Within PET-OMat-S (machine-learned potential), N on the C site (site 2 of 2) in C1 Hf1 in P63mc, #186 (substitution level 1/16) is found to have a substitution energy E_sub of -2.68 eV.

Within vdW-DF, Zn on the Ga site (next to 3 As and 1 P) in As2 Ga3 P1 in P3m1, #156 (substitution level 1/12) (remark: doubtful: it includes the strain energy of another functional's geometry) is found to have a substitution energy E_sub of 0.53 eV.

Pb on the Bi site (site 1 of 3) in Bi3 Sb1 Te6 in Cm, #8 (substitution level 1/9) was studied in PBE+D3(BJ), where its substitution energy E_sub equals 0.20 eV.

Within DFT (PBE), Ta on the Hf site in D023 HfAl3 in I4/mmm, #139 (substitution level 1/10) (remark: doubtful: it includes the strain energy of another functional's geometry) is found to have a substitution energy E_sub of 0.71 eV.

Within DFT (PBEsol), Ge on the As site (next to 1 Ga and 3 In) in As2 Ga1 In1 in P3m1, #156 (substitution level 1/18) is found to have a substitution energy E_sub of 1.11 eV.

Within MACE-MPA-0 (machine-learned potential), O on the C site in Ti3C2Si MAX phase (substitution level 1/16) is found to have a substitution energy E_sub of -3.46 eV.

N on the C site (next to 3 Nb and 3 Ta) in C3 Nb1 Ta2 in P-3m1, #164 (substitution level 1/12) was studied in SevenNet-l3i5 (machine-learned potential), where its substitution energy E_sub equals -0.77 eV.

Te on the Sb site in Ca1 Sb2 Zn2 in P-3m1, #164 (substitution level 1/12) was studied in MACE-MPA-0 (machine-learned potential), where its substitution energy E_sub equals -0.52 eV.